{"formula": "ScY2Mg (110) surface", "sg": "P4/mmm, No. 123", "case": "d_slab = 9.9 Å", "xc": "LDA", "mean density of states in a window of roughly ±0.2 eV centred on E_F [states/eV per atom]": 1.812}
{"formula": "Mo3WNbTa (100) surface", "sg": "P21/m, No. 11", "case": "d_slab = 13.5 Å", "xc": "HSE06", "remark": "doubtful", "mean density of states in a window of roughly ±0.2 eV centred on E_F [states/eV per atom]": 0.504}
{"formula": "LaScC", "sg": "Pmmn", "xc": "HSE06", "mean density of states in a window of roughly ±0.2 eV centred on E_F [states/eV per atom]": 0.530}
{"formula": "Y4Ga2N", "sg": "I4/mmm", "xc": "LDA", "mean density of states in a window of roughly ±0.2 eV centred on E_F [states/eV per atom]": 0.547}
{"formula": "Al5Co4V", "sg": "P4/mmm, No. 123", "xc": "PBEsol", "mean density of states in a window of roughly ±0.2 eV centred on E_F [states/eV per atom]": 0.479, "isotropic shear modulus μ (Hill approximation) [GPa]": 115.0, "Young's modulus E in the Hill approximation [GPa]": 284.9, "single-crystal elastic constant C11 [GPa]": 314.4, "single-crystal elastic constant C12 [GPa]": 108.0, "single-crystal elastic constant C13 [GPa]": 133.3}
{"formula": "vanadium metal (001) surface", "sg": "Pm-3n, No. 223", "case": "d_slab = 11.2 Å", "xc": "r²SCAN", "mean density of states in a window of roughly ±0.2 eV centred on E_F [states/eV per atom]": 1.355}
{"formula": "Ru5NbTi4 (110) surface", "sg": "P4/mmm, No. 123", "case": "d_slab = 4.3 Å", "xc": "BLYP", "mean density of states in a window of roughly ±0.2 eV centred on E_F [states/eV per atom]": 0.684}
{"formula": "InCuAu3 (001) surface", "sg": "P21/c, No. 14", "case": "d_slab = 16.6 Å", "xc": "r²SCAN+SOC", "remark": "doubtful", "mean density of states in a window of roughly ±0.2 eV centred on E_F [states/eV per atom]": 0.283}
{"formula": "La3IrPt", "sg": "C2/m", "case": "(001) surface, 9.4 Å film", "xc": "r²SCAN+SOC", "mean density of states in a window of roughly ±0.2 eV centred on E_F [states/eV per atom]": 0.734}
{"formula": "AlTi2 (10-10) surface", "sg": "P63/mmc, No. 194", "case": "d_slab = 15.6 Å", "xc": "r²SCAN+rVV10", "mean density of states in a window of roughly ±0.2 eV centred on E_F [states/eV per atom]": 1.281}
{"formula": "NpPd3", "sg": "P63/mmc", "case": "(0001) surface, 7.1 Å film", "xc": "PBEsol", "mean density of states in a window of roughly ±0.2 eV centred on E_F [states/eV per atom]": 2.169, "degree of spin polarisation around E_F [%]": 80.80, "largest on-site spin moment [μB]": 3.429}
{"formula": "Bi2RhMg6", "sg": "P-62m, No. 189", "xc": "HSE06", "remark": "doubtful", "mean density of states in a window of roughly ±0.2 eV centred on E_F [states/eV per atom]": 0.204}